{"formula": "amorphous InZnO_x (In/Zn = 1/5)", "case": "O atom (bonded to 4 Zn; 3.76 Å from the defect) at interstitial H (charge +1; as a hydroxyl; nearest metals Zn at 2.2 Å, Zn at 2.4 Å, Zn at 2.4 Å, Zn at 2.7 Å and In at 2.7 Å)", "xc": "r²SCAN", "remark": "such values missed their lab check; a learned potential made the glass; includes a lasting rearrangement of the glass", "quadrupole coupling C_Q of ¹⁷O [MHz]": 1.81, "field-gradient asymmetry η": 0.39}
{"formula": "amorphous GaZnO_x (Ga/Zn = 2/1)", "case": "O atom (bonded to 2 Ga and 1 Zn at 1.87 to 1.94 Å), quenched structure 7, no defects", "xc": "r²SCAN", "remark": "such values missed their lab check; a learned potential made the glass", "quadrupole coupling C_Q of ¹⁷O [MHz]": 6.43, "field-gradient asymmetry η": 0.18}
{"formula": "amorphous 1:4:1 indium-gallium-zinc oxide", "case": "O atom (bonded to 1 In and 2 Ga at 1.85 to 2.20 Å), quenched structure 3, no defects", "xc": "HSE06 on r2SCAN geometries", "remark": "such values missed their lab check; a learned potential made the glass", "quadrupole coupling C_Q of ¹⁷O [MHz]": 5.73}
{"formula": "amorphous In-Zn oxide (In:Zn = 2:1)", "case": "O atom (bonded to 3 In and 1 Zn; 3.89 Å from the defect) at interstitial H (charge -1; as a hydroxyl; nearest metals Zn at 2.4 Å, In at 2.5 Å, Zn at 2.8 Å, Zn at 2.8 Å and Zn at 2.9 Å)", "xc": "LAK on r2SCAN geometries", "remark": "such values missed their lab check; a learned potential made the glass; it may ionize in a larger cell; metals trap two of the electrons, and in HSE06 such forms are almost never as stable as charge +1; includes a lasting rearrangement of the glass; the sign means little, as η is near 1", "quadrupole coupling C_Q of ¹⁷O [MHz]": 1.90}
{"formula": "amorphous InZnO_x (In/Zn = 1/2)", "case": "O atom (bonded to 2 In and 2 Zn; 3.16 Å from the defect) at interstitial H (charge -1; as H on metal; nearest metals Zn at 1.6 Å, In at 1.8 Å, Zn at 2.3 Å, Zn at 3.3 Å and In at 3.4 Å)", "xc": "LAK on r2SCAN geometries", "remark": "such values missed their lab check; a learned potential made the glass; usually not the lowest form at this charge", "quadrupole coupling C_Q of ¹⁷O [MHz]": -1.07}
{"formula": "amorphous 2:1:3 indium-gallium-zinc oxide", "case": "O atom (bonded to 1 In and 3 Zn; 3.36 Å from the defect) at an O vacancy (charge +2; the missing O was bonded to 3 In and 1 Zn; nearest metals In at 2.3 Å, In at 2.3 Å, In at 2.4 Å, Zn at 2.8 Å and Zn at 3.3 Å)", "xc": "HSE06 on r2SCAN geometries", "remark": "such values missed their lab check; a learned potential made the glass", "quadrupole coupling C_Q of ¹⁷O [MHz]": -1.76}
{"formula": "amorphous In-Ga oxide (In:Ga = 1:2)", "case": "O atom (bonded to 1 In and 2 Ga; 2.69 Å from the defect) at interstitial H (charge -1; as H on metal; nearest metals Ga at 1.5 Å, Ga at 1.9 Å, Ga at 2.8 Å, In at 3.0 Å and Ga at 3.1 Å)", "xc": "r²SCAN", "remark": "such values missed their lab check; a learned potential made the glass; usually not the lowest form at this charge", "quadrupole coupling C_Q of ¹⁷O [MHz]": 5.18, "field-gradient asymmetry η": 0.68}
{"formula": "amorphous InGaO_x (In/Ga = 1/5)", "case": "O atom (bonded to 1 In and 2 Ga; 3.82 Å from the defect) at interstitial H (charge +1; as a hydroxyl; nearest metals Ga at 2.3 Å, Ga at 2.5 Å, Ga at 2.6 Å, Ga at 3.0 Å and Ga at 3.2 Å)", "xc": "r²SCAN", "remark": "such values missed their lab check; a learned potential made the glass", "quadrupole coupling C_Q of ¹⁷O [MHz]": 5.00, "field-gradient asymmetry η": 0.53}
{"formula": "amorphous GaZnO_x (Ga/Zn = 5/1)", "case": "O atom (bonded to 2 Ga and 1 Zn at 1.84 to 2.02 Å), quenched structure 8, no defects", "xc": "r²SCAN", "remark": "such values missed their lab check; a learned potential made the glass", "quadrupole coupling C_Q of ¹⁷O [MHz]": 4.94, "field-gradient asymmetry η": 0.58}
{"formula": "a-InGaZnO4", "case": "O atom (bonded to 2 Ga and 1 Zn; 4.00 Å from the defect) at an O vacancy with one H 2.1 Å away (charge -1; as H on metal; the missing O was bonded to 1 Ga and 2 Zn; the metals nearest to the vacant site are Zn at 1.4 Å, Ga at 1.6 Å, Zn at 2.8 Å, Zn at 3.4 Å and Zn at 3.6 Å)", "xc": "r²SCAN", "remark": "such values missed their lab check; a learned potential made the glass; metals trap two of the electrons, and in HSE06 such forms are almost never as stable as charge +1; the sign means little, as η is near 1", "quadrupole coupling C_Q of ¹⁷O [MHz]": -4.50, "field-gradient asymmetry η": 0.93}
{"formula": "amorphous In-Ga-Zn oxide (In:Ga:Zn = 3:1:1)", "case": "O atom (bonded to 2 In and 1 Ga; 3.05 Å from the defect) at an O vacancy holding one H (charge +1; as H on metal; the missing O was bonded to 4 In; nearest metals In at 2.1 Å, In at 2.2 Å, In at 2.6 Å, In at 2.6 Å and In at 3.7 Å)", "xc": "HSE06 on r2SCAN geometries", "remark": "such values missed their lab check; a learned potential made the glass", "quadrupole coupling C_Q of ¹⁷O [MHz]": 4.86}
{"formula": "amorphous 3:2:1 indium-gallium-zinc oxide", "case": "O atom (bonded to 2 In, 1 Ga and 1 Zn; 3.63 Å from the defect) at an O vacancy (charge 0; the missing O was bonded to 1 In, 2 Ga and 1 Zn; nearest metals Ga at 1.8 Å, In at 1.8 Å, Zn at 2.5 Å, Ga at 2.5 Å and Ga at 3.5 Å)", "xc": "r²SCAN", "remark": "such values missed their lab check; a learned potential made the glass; the sign means little, as η is near 1", "quadrupole coupling C_Q of ¹⁷O [MHz]": 2.36, "field-gradient asymmetry η": 0.98}
{"formula": "amorphous InGaO_x (In/Ga = 1/1)", "case": "O atom (bonded to 1 In and 2 Ga; 2.51 Å from the defect) at an O vacancy (charge +2; the missing O was bonded to 3 Ga; nearest metals Ga at 2.0 Å, Ga at 2.2 Å, Ga at 2.3 Å, Ga at 3.2 Å and In at 3.5 Å)", "xc": "HSE06 on r2SCAN geometries", "remark": "such values missed their lab check; a learned potential made the glass", "quadrupole coupling C_Q of ¹⁷O [MHz]": 6.30}
{"formula": "amorphous Ga-Zn oxide (Ga:Zn = 1:1)", "case": "O atom (of a hydroxyl; neighbours Zn at 1.99 Å (which has 4 O), Zn at 2.01 Å (4 O), Zn at 2.04 Å (4 O); H at 1.028 Å; 1.03 Å from the defect) at interstitial H (charge -1; as a hydroxyl; nearest metals Zn at 2.2 Å, Zn at 2.3 Å, Zn at 2.4 Å, Zn at 2.5 Å and Zn at 2.8 Å)", "xc": "HSE06 on r2SCAN geometries", "remark": "such values missed their lab check; a learned potential made the glass; metals trap two of the electrons; includes a lasting rearrangement of the glass", "quadrupole coupling C_Q of ¹⁷O [MHz]": -2.80, "field-gradient asymmetry η": 0.89}
{"formula": "a-Ga2O3", "case": "O atom (bonded to 3 Ga at 1.89 to 1.95 Å), quenched structure 8, no defects", "xc": "HSE06 on r2SCAN geometries", "remark": "such values missed their lab check; a learned potential made the glass", "quadrupole coupling C_Q of ¹⁷O [MHz]": 6.01}
{"formula": "amorphous GaZnO_x (Ga/Zn = 1/2)", "case": "O atom (bonded to 3 Ga; 3.36 Å from the defect) at an O vacancy (charge +2; the missing O was bonded to 1 Ga and 3 Zn; nearest metals Zn at 2.5 Å, Zn at 2.7 Å, Zn at 2.8 Å, Zn at 2.9 Å and Ga at 3.0 Å)", "xc": "LAK on r2SCAN geometries", "remark": "such values missed their lab check; a learned potential made the glass; includes a lasting rearrangement of the glass", "quadrupole coupling C_Q of ¹⁷O [MHz]": 5.60}
{"formula": "amorphous InZnO_x (In/Zn = 5/1)", "case": "O atom (bonded to 4 In; 2.94 Å from the defect) at interstitial H (charge +1; as a hydroxyl; nearest metals Zn at 2.5 Å, In at 2.6 Å, In at 2.7 Å, In at 2.9 Å and In at 3.1 Å)", "xc": "r²SCAN", "remark": "such values missed their lab check; a learned potential made the glass; the sign means little, as η is near 1", "quadrupole coupling C_Q of ¹⁷O [MHz]": 3.11, "field-gradient asymmetry η": 0.94}
{"formula": "amorphous In-Ga-Zn oxide (In:Ga:Zn = 10:1:1)", "case": "O atom (bonded to 2 In and 2 Zn at 1.92 to 2.24 Å), defect-free, quenched sample 6", "xc": "r²SCAN", "remark": "such values missed their lab check; a learned potential made the glass", "quadrupole coupling C_Q of ¹⁷O [MHz]": 1.57, "field-gradient asymmetry η": 0.36}
{"formula": "amorphous GaZnO_x (Ga/Zn = 1/5)", "case": "O atom (bonded to 1 Ga and 3 Zn at 1.90 to 2.05 Å), quenched structure 5, no defects", "xc": "HSE06 on r2SCAN geometries", "remark": "such values missed their lab check; a learned potential made the glass", "quadrupole coupling C_Q of ¹⁷O [MHz]": -1.71}
{"formula": "amorphous In-Ga-Zn oxide (In:Ga:Zn = 4:1:1)", "case": "O atom (bonded to 3 In and 1 Zn; 3.67 Å from the defect) at an O vacancy with one H 4.2 Å away (charge -1; as H on metal; the missing O was bonded to 1 In and 2 Ga; the metals nearest to the vacant site are Zn at 1.7 Å, In at 1.8 Å, In at 2.3 Å, In at 2.4 Å and Ga at 3.5 Å)", "xc": "LAK on r2SCAN geometries", "remark": "such values missed their lab check; a learned potential made the glass; metals trap two of the electrons, and in HSE06 such forms are almost never as stable as charge +1", "quadrupole coupling C_Q of ¹⁷O [MHz]": 1.97}
{"formula": "amorphous In-Ga-Zn oxide (In:Ga:Zn = 2:1:2)", "case": "O atom (bonded to 1 In, 1 Ga and 1 Zn; 2.86 Å from the defect) at interstitial H (charge -1; as H on metal; nearest metals Zn at 1.6 Å, In at 1.9 Å, Ga at 3.4 Å, Zn at 3.5 Å and Zn at 3.5 Å)", "xc": "r²SCAN", "remark": "such values missed their lab check; a learned potential made the glass; usually not the lowest form at this charge", "quadrupole coupling C_Q of ¹⁷O [MHz]": 4.46, "field-gradient asymmetry η": 0.87}
{"formula": "amorphous 1:2:1 indium-gallium-zinc oxide", "case": "O atom (bonded to 1 In and 3 Ga at 1.88 to 2.38 Å), quenched structure 7, no defects", "xc": "r²SCAN", "remark": "such values missed their lab check; a learned potential made the glass", "quadrupole coupling C_Q of ¹⁷O [MHz]": 2.20, "field-gradient asymmetry η": 0.24}
{"formula": "amorphous In-Ga-Zn oxide (In:Ga:Zn = 1:3:6)", "case": "O atom (bonded to 2 Ga and 1 Zn; 1.89 Å from the defect) at interstitial H (charge -1; as a hydroxyl; nearest metals Zn at 2.4 Å, Ga at 2.4 Å, Ga at 2.6 Å, Ga at 2.8 Å and Zn at 3.1 Å)", "xc": "HSE06 on r2SCAN geometries", "remark": "such values missed their lab check; a learned potential made the glass; metals trap two of the electrons, and in HSE06 such forms are almost never as stable as charge +1; the sign means little, as η is near 1", "quadrupole coupling C_Q of ¹⁷O [MHz]": -4.15}
{"formula": "amorphous In-Ga oxide (In:Ga = 2:1)", "case": "O atom (neighbours Ga at 1.84 Å (which has 4 O), In at 2.18 Å (6 O), In at 2.26 Å (5 O); 2.58 Å from the defect) at interstitial H (charge -1; as H on metal; nearest metals Ga at 1.6 Å, In at 2.5 Å, In at 2.8 Å, In at 3.0 Å and Ga at 3.2 Å)", "xc": "r²SCAN", "remark": "such values missed their lab check; a learned potential made the glass; usually not the lowest form at this charge", "quadrupole coupling C_Q of ¹⁷O [MHz]": 4.19, "field-gradient asymmetry η": 0.29}
{"formula": "amorphous 1:3:2 indium-gallium-zinc oxide", "case": "O atom (bonded to 2 Ga and 1 Zn; 3.84 Å from the defect) at an O vacancy with one H 3.8 Å away (charge -1; as H on metal; the missing O was bonded to 3 Ga; the metals nearest to the vacant site are Ga at 1.4 Å, In at 2.1 Å, Zn at 2.4 Å, Ga at 3.3 Å and Ga at 3.4 Å)", "xc": "LAK on r2SCAN geometries", "remark": "such values missed their lab check; a learned potential made the glass; metals trap two of the electrons, and in HSE06 such forms are almost never as stable as charge +1", "quadrupole coupling C_Q of ¹⁷O [MHz]": 5.59}
{"formula": "amorphous 2:3:1 indium-gallium-zinc oxide", "case": "O atom (bonded to 1 In and 2 Ga at 1.83 to 2.12 Å), quenched structure 7, no defects", "xc": "HSE06 on r2SCAN geometries", "remark": "such values missed their lab check; a learned potential made the glass", "quadrupole coupling C_Q of ¹⁷O [MHz]": 5.61}
{"formula": "amorphous InZnO_x (In/Zn = 1/3)", "case": "O atom (bonded to 3 In and 1 Zn; 3.30 Å from the defect) at an O vacancy (charge +2; the missing O was bonded to 2 In and 2 Zn; nearest metals In at 2.4 Å, In at 2.5 Å, Zn at 2.5 Å, Zn at 2.9 Å and Zn at 2.9 Å)", "xc": "LAK on r2SCAN geometries", "remark": "such values missed their lab check; a learned potential made the glass", "quadrupole coupling C_Q of ¹⁷O [MHz]": 2.64}
{"formula": "a-In2O3", "case": "O atom (bonded to 3 In at 2.06 to 2.14 Å) (the lower in coupling of 2 such), quenched structure 6, no defects", "xc": "HSE06 on r2SCAN geometries", "remark": "such values missed their lab check; a learned potential made the glass", "quadrupole coupling C_Q of ¹⁷O [MHz]": 4.24}
{"formula": "amorphous 1:1:2 indium-gallium-zinc oxide", "case": "O atom (bonded to 2 Ga and 1 Zn; 3.90 Å from the defect) at an O vacancy holding one H (charge -1; as H on metal; the missing O was bonded to 1 In, 1 Ga and 2 Zn; nearest metals In at 1.6 Å, Ga at 1.6 Å, Zn at 2.5 Å, Ga at 2.9 Å and Zn at 2.9 Å)", "xc": "r²SCAN", "remark": "such values missed their lab check; a learned potential made the glass; metals trap two of the electrons, and in HSE06 such forms are almost never as stable as charge +1", "quadrupole coupling C_Q of ¹⁷O [MHz]": 5.33, "field-gradient asymmetry η": 0.22}
{"formula": "amorphous 1:1:4 indium-gallium-zinc oxide", "case": "O atom (bonded to 1 In, 1 Ga and 1 Zn; 3.00 Å from the defect) at an O vacancy holding one H (charge +1; as H on metal; the missing O was bonded to 1 In, 1 Ga and 2 Zn; nearest metals Ga at 1.8 Å, Zn at 2.0 Å, In at 2.5 Å, Zn at 2.6 Å and Ga at 3.2 Å)", "xc": "LAK on r2SCAN geometries", "remark": "such values missed their lab check; a learned potential made the glass; the sign means little, as η is near 1", "quadrupole coupling C_Q of ¹⁷O [MHz]": 4.22}